Computed values

ordered Cd0.2Zn0.8Se0.8Te0.2 [Imm2, no. 44] was studied in hybrid DFT (HSE06), where its volume equals 25.4 Å³/atom.
Within MACE-MPA-0 (machine-learned potential), Ag4Zr [I4/m, no. 87] is found to have a volume of 18.5 Å³/atom.
Ti4MgCa3O12 [Pm, no. 6] was studied in rigid-ion Morse (force field), where its volume equals 11.0 Å³/atom.
Within DFT (PBEsol), Zn12Sb5As3O24 [P1, no. 1] is found to have a volume of 15.9 Å³/atom.
Within r2SCAN+D3(BJ)-ATM, Mg4Ag5Sn [P4/mmm] is found to have a volume of 18.4 Å³/atom.
SrAu2SnSe4 [I222] was studied in PET-MAD-S 1.6 (machine-learned potential) (remark: doubtful: it relaxed to a cell whose proportions differ from the given one's by over 8%), where its volume equals 27.9 Å³/atom.
Co2SrN2 [I4/mcm, no. 140] was studied in PET-OMat-S (machine-learned potential), where its volume equals 15.5 Å³/atom.
ordered Cs0.5Rb1.5TlCl5 [Pmm2, no. 25] was studied in hybrid DFT (HSE06), where its volume equals 36.5 Å³/atom.
Within DFT (PBEsol), VGe2 [P6222] is found to have a volume of 14.2 Å³/atom.
Within hybrid DFT (HSE06), SnTiZr2O8 [C222, no. 21] is found to have a volume of 13.4 Å³/atom.
SnZr6Mg [P-6m2, no. 187] was studied in HISS, where its volume equals 22.4 Å³/atom.
Within DFT (PBEsol), Al2PtRh2IrMn2 [P-4m2, no. 115] is found to have a volume of 13.6 Å³/atom.